Computed values

alpha-quartz SiO2 [P3221], Ga on Si's site next to N on O's site, in its lowest form at each charge / r2SCAN (remark: the supercell may bias an open shell's anisotropy; not checked against measurements) / slope of the formation energy with tensile biaxial strain in the (001) plane (charge 0) -65 meV/% / slope of the formation energy with tensile strain under uniaxial stress along [100] (charge 0, minimum over orientations) -54 meV/% / slope of the formation energy with tensile strain under uniaxial stress along [100] (charge 0, maximum over orientations) 4 meV/%
aqueous cleavage of the Si-O bond of Si(OH)2-O in the ring Si(OH)2O(SiH2O)2 (a cluster model of strained SiO2) by HO2⁻ (keeping its O-O bond), 3 further explicit waters, etchant at 1 mol/L, associative path / PBE0-D3(BJ)/SMD//B3LYP-D4 (remark: this method missed its lab check) / Gibbs energy of the reactant complex relative to the separated reactants (25 °C) -25.5 kJ/mol / Gibbs energy of the first transition state relative to the separated reactants (Si-O forms, 25 °C) 26.2 kJ/mol / Gibbs energy of the intermediate relative to the separated reactants (adduct, 25 °C) 2.8 kJ/mol / Gibbs energy of the second transition state relative to the separated reactants (Si-O breaks, 25 °C) 33.8 kJ/mol / Gibbs energy of the product complex relative to the separated reactants (25 °C) -14.9 kJ/mol
tetragonal HfO2:Ba,W (P42/nmc, 6.25% Ba and 6.25% W relative to all cations), stress-free, one quasi-random Hf28Ba2W2O64 cell / r2SCAN+rVV10 (remark: the tetragonal cell is distorted, and is tetragonal only on average) / effective coordination number of Ba 7.9 / mean bond length of Ba 2.560 Å / effective coordination number of Hf 6.6 / mean bond length of Hf 2.135 Å / effective coordination number of W 4.8 / mean bond length of W 1.867 Å
oxygen vacancy (V_O) close to the interface of indium-terminated InP(001) with HfO2, 3.3 Å into the amorphous HfO2 from interface 1, the upper cation-terminated (001) face of InP against HfO2, at a site bonded to 4 Hf / HSE06 (remark: one site in one model) / net spin moment (charge state +1) 1 μB / shortest distance across the vacancy, Hf-Hf (charge state +1) 3.38 Å / largest Hirshfeld spin of one atom, on Hf (charge state +1) 0.37 μB
the reaction Ru(CH2C(CH)CH2)* → Ru* + CH2C(CH)CH2* on Al/Ru-terminated RuAl(110) / harmonic transition-state theory on rev-vdW-DF2 (remark: this method missed its lab check on barriers; the barrier may be far too high, as the path may not begin at the reactant's lowest pose) / log10 of the forward rate constant in s⁻¹ (200 °C) 1.8 / log10 of the forward rate constant in s⁻¹ (300 °C) 3.7 / log10 of the forward rate constant in s⁻¹ (400 °C) 5.1 / log10 of the backward rate constant in s⁻¹ (300 °C, per site at unit coverages) 8.5
hafnium zirconium oxide HfZrO4 [Cmmm], Cr_Zr defect / r2SCAN / Bader charge of the Cr atom (defect charge +2) 2.31 e / Bader charge of the Cr atom (defect charge +1) 2.21 e / Bader charge of the Cr atom (defect charge 0) 2.11 e / Bader charge of the Cr atom (defect charge -1) 1.91 e / Bader charge of the Cr atom (defect charge -2) 1.62 e
tantalum nitride Ta4N5 [I4/m], In_N defect, the lowest of the inequivalent sites / r2SCAN / Bader charge of In 0.99 e / magnetic moment of In 0 μB / relaxation volume 8.0 Å³ / shortest In-N distance 2.27 Å / shortest In-Ta distance 2.80 Å
Mo at the Σ3 (111)[1-10] symmetric tilt grain boundary in bcc W, substituting for W 2.0 Å from the boundary plane, one solute atom per 0.70 nm² / r2SCAN (remark: this method missed its lab check) / segregation energy from a substitutional site in bulk W (negative if bound) -0.13 eV